Simulation summary

| formula | functional | remark | E° vs SHE [V] |
|---|---|---|---|
| one-electron reduction of aqueous [TiOCl2(H2O)3] to [TiCl2(OH)2(H2O)2]⁻ | PBE0-D3(BJ)/SMD//B3LYP-D4 with no outer waters and a literature proton hydration energy | the same calculation in ωB97M-V/SMD missed its lab check; the method's mean absolute error on like measurements is 0.38 V; a structure keeps a stray imaginary mode | -0.44 |